{"compound": "hexagonal TaHfB4", "space_group": "P6/mmm, No. 191", "system": "neutral tantalum antisite on the hafnium site, 54-atom host supercell, chemical potentials taken from the elemental phases", "method": "PET-OMat-S (machine-learned potential)", "defect formation enthalpy ΔHf [eV]": 1.10}
{"compound": "tetragonal InRuSc", "space_group": "I4mm, No. 107", "system": "(110) surface plane, 11.8 Å thick layer", "method": "r2SCAN", "mean nearest-neighbour distance [Å]": 2.697, "distance between the top and bottom atomic planes of the slab [Å]": 9.781, "shortest interatomic distance d_min [Å]": 2.544}